Computed values

* the gas-phase reaction Cu(nacnac)(C2Me2) → Cu(nacnac) + butyne, C2Me2: 2-butyne, butyne: 2-butyne, nacnac: N,N'-dimethyl-2,4-pentanediiminato: CCSD(T)//PBE0-D3(BJ) bond dissociation enthalpy at 298 K 123.5 kJ/mol
* gas-phase reaction SeMe2 → SeMe + Me: CCSD(T)//PBE0-D3(BJ) bond dissociation enthalpy at 298 K 259.5 kJ/mol
* the gas-phase reaction Mn(Me-amd)2 → Mn(Me-amd) + Me-amd, Me-amd: N,N'-dimethylacetamidinato: ωB97M-V//PBE0-D3(BJ) (remark: not checked against measurements) bond dissociation enthalpy at 298 K 386.0 kJ/mol, reaction free energy at 298 K and 1 bar 331 kJ/mol, reaction free energy at 500 K and 1 bar 291 kJ/mol, reaction free energy at 700 K and 1 bar 251 kJ/mol
* gas-phase reaction Ir(acac)(chd) → Ir(acac) + chd, acac: acetylacetonato, chd: 1,3-cyclohexadiene: CCSD(T)//PBE0-D3(BJ) (remark: not checked against measurements) bond dissociation enthalpy at 298 K 416.9 kJ/mol
* gas-phase reaction AlH3(py) → AlH3 + pyridine, py: pyridine: ωB97M(2)//PBE0-D3(BJ) (remark: this method missed its lab check) bond dissociation enthalpy at 298 K 124.9 kJ/mol
* the gas-phase reaction Mg(iPr)Cl → MgCl + iPr: CCSD(T)//PBE0-D3(BJ) (remark: not checked against measurements) bond dissociation enthalpy at 298 K 217.9 kJ/mol
* gas-phase reaction LaCp3(CO) → LaCp3 + CO: PBE0-D3(BJ) (remark: not checked against measurements) bond dissociation enthalpy at 298 K 41.7 kJ/mol, entropy of reaction, ΔS_rxn (T = 298 K, P = 1 bar) 135 J/(mol K)
* gas-phase reaction Sc(SiH3)Cl2 → ScCl2 + SiH3: CCSD(T)//PBE0-D3(BJ) (remark: not checked against measurements) bond dissociation enthalpy at 298 K 234.6 kJ/mol
* the gas-phase reaction Mo(NH2)6 → Mo(NH2)5 + NH2: r²SCAN-D4//PBE0-D3(BJ) (remark: not checked against measurements) bond dissociation enthalpy at 298 K 167.0 kJ/mol
* gas-phase reaction Ru(CO)4(thf) → Ru(CO)4 + THF, thf: tetrahydrofuran: ωB97M-V//PBE0-D3(BJ) in PySCF (remark: this method missed its lab check) bond dissociation enthalpy at 298 K 67.4 kJ/mol
* gas-phase reaction ZnCl(acac) → ZnCl + acac, acac: acetylacetonato: r²SCAN-D4//PBE0-D3(BJ) (remark: not checked against measurements) bond dissociation enthalpy at 298 K 395.6 kJ/mol
* gas-phase reaction BCl2(acac) → BCl2 + acac, acac: acetylacetonato: PBE0-D3(BJ) (remark: not checked against measurements) bond dissociation enthalpy at 298 K 550.1 kJ/mol, entropy of reaction, ΔS_rxn (T = 298 K, P = 1 bar) 218 J/(mol K)